First-principles data

| Formula | Space group | Case | Method | Remark | Result |
|---|---|---|---|---|---|
| HfZrSe3Te | P3m1 | +2% biaxial strain in the (0001) plane | rVV10 | - | lowest optical phonon frequency at Γ (imaginary shown as negative) 22.67 cm^-1 |
| Ca6ZrSe8 | Fm-3m | at 1 GPa | r²SCAN | - | cell length a 11.70 Å; crystal density 3.999 g/cm^3; average nearest-neighbor distance 2.833 Å; shortest Zr–neighbor distance in the first coordination shell 2.730 Å; longest center-to-vertex distance in the Zr coordination polyhedron 2.730 Å; change in cell volume -2.059 % |
| Zr7Mo | No. 123 | on the lattice of Ta7Mo | LDA | - | computed band gap 0.00 eV |
| Ta3NbN2 | No. 156 | - | HSE | - | DOS near E_F (about ±0.2 eV) 0.338 states/eV per atom |
| LaWO4 | No. 65 | - | TM | - | volume per atom 14.5 Å^3/atom |
| InGaAl2Sb4 | No. 115 | at 3 GPa | r²SCAN | - | volume per atom 29.2 Å^3/atom |
| PtPdAgIn | No. 47 | - | GGA-PBEsol | without LO-TO splitting | highest-frequency Γ mode without LO–TO splitting 193 cm^-1 |
| KBa2BiO | No. 123 | - | mBJ | - | directionally averaged hole effective mass (harmonic mean) 0.323 m_0 |